Calculated properties

crystal  space group  case  functional  result
tetragonal Sc3PdNi2(110)  P4/mmm, #123  8.9 Å film  r2SCAN meta-GGA  mean distance to the nearest neighbour 2.610 Å; distance between the film's outermost nuclei 6.889 Å; shortest distance between two atoms 2.490 Å
TiV2MoO10  P4  -  HSE06 hybrid DFT  calculated widest gap near the Fermi level 2.599 eV; calculated gap between filled and empty levels 2.599 eV
Ag4Al3  Cm  -  HSE06 hybrid DFT  density of states within about 0.4 eV of the Fermi level 0.238 states/eV per atom
orthorhombic BaH2TeO2F4(100)  Pmn2_1, #31  16.4 Å film  HSE06 hybrid DFT  surface energy 0.15 J/m²